Compound & Symmetry & Case & Method & Remark & Result \\
\hline
Cu5Sb & #12 & lead at the antimony position (Pb_Sb), site fraction 1/6 & r2SCAN & - & density of states within about 0.4 eV of the Fermi level 0.263 states/eV per atom \\
HfSnS2Te2 & Cm & neutral Sn vacancy (next to 2 S and 4 Te), 36-atom cell & rev-vdW-DF2 & - & density of states within about 0.4 eV of the Fermi level 0.281 states/eV per atom \\
YPd6Ga4 & #187 & neutral gallium-site vacancy (V_Ga) (9-fold site), 33-atom simulation cell & HSE12 & - & density of states within about 0.4 eV of the Fermi level 0.307 states/eV per atom \\
Cr5Pt3 & Cmmm & - & r2SCAN & doubtful & density of states within about 0.4 eV of the Fermi level 0.553 states/eV per atom; spin polarisation near the Fermi level 16.04 %; largest spin moment on one atom 3.059 μB \\
LaPdAgAl2 & #67 & - & BEEF-vdW & - & density of states within about 0.4 eV of the Fermi level 0.689 states/eV per atom \\
Ga8N3P3Sb2 & #1 & - & PBEsol & - & density of states within about 0.4 eV of the Fermi level 0.126 states/eV per atom \\
Mo3Ir & Pm-3n & - & BLYP & - & density of states within about 0.4 eV of the Fermi level 1.160 states/eV per atom \\
Y6CSe5 & C2/m & - & PBEsol & - & density of states within about 0.4 eV of the Fermi level 0.398 states/eV per atom; shear modulus (Hill average) 50.55 GPa; Young's modulus (Hill average) 126.9 GPa; Poisson's ratio (Hill average) 0.255; longitudinal speed of sound in a polycrystal 5.095 km/s; transverse speed of sound in a polycrystal 2.923 km/s \\